Rh (Fm-3m), randomly placed Ta atoms on Rh sites, 12.0 per 100 lattice sites; PBEsol; typical Ta–Ta nearest-neighbor distance 2.95 Å; typical d$_{NN}$(Ta→Rh) 2.60 Å; typical Rh–Rh nearest-neighbor distance 2.66 Å